a Si dangling bond (backed by two Si and one O) with added F near the interface of SiO2 on Si(001) (model 3) (0.8 Å into the Si from interface 2) was studied in r²SCAN (remark: one site in one model; the site was built around H, so may be tight; a lower structure may be missing; not checked against measurements), where its energy required to remove the F atom to a free neutral atom at fixed defect charge 0 equals 5.84 eV, its energy required to remove F as a free atom with E<sub>F</sub> at the top of the Si valence band equals 5.56 eV, its E<sub>b</sub> vs. free F atom (E<sub>F</sub> at Si midgap, positive if bound) equals 5.84 eV and its dissociation energy to release a free F atom with the Fermi level at the CBM of Si (positive if bound) equals 5.84 eV.
a regular C-C bond with added F near the interface of SiO2 on the polar faces of 4H-SiC (model 4) (1.1 Å into the 4H-SiC from interface 1, the Si face, (0001), of 4H-SiC against SiO2) was studied in HISS (remark: one site in one model; the passivant doesn't stay bonded at the defect; the defect moves or rebonds away from this site; not checked against measurements), where its energy required to remove the F atom to a free neutral atom at fixed defect charge 0 equals 1.90 eV.
Within r²SCAN, V_O + F near the interface of a-HfO<sub>2</sub> on a-InGaZn<sub>4</sub>O<sub>7</sub> (0.1 Å into the amorphous InGaZn4O7 from interface 2) (remark: one site in one model; a lower structure may be missing; not checked against measurements) is found to have a dissociation energy for release of a free F atom, E<sub>F</sub> = E<sub>VBM</sub> of a-InGaZn<sub>4</sub>O<sub>7</sub> of 3.81 eV, a dissociation energy for release of a free F atom, E<sub>F</sub> at midgap of a-InGaZn<sub>4</sub>O<sub>7</sub> of 4.48 eV and a binding energy E<sub>b</sub> referenced to an isolated F atom, positive for a bound state, for the Fermi level at the conduction band minimum of amorphous InGaZn<sub>4</sub>O<sub>7</sub> of 5.14 eV.
Within r²SCAN, V_O + F near the interface of a-HfO<sub>2</sub> on a-InGa<sub>3</sub>Zn<sub>2</sub>O<sub>8</sub> (1.4 Å into the amorphous InGa3Zn2O8 from interface 1) (remark: one site in one model; includes a wider rearrangement of the stack; not checked against measurements) is found to have an energy required to remove the F atom to a free neutral atom at fixed defect charge +1 of 5.51 eV.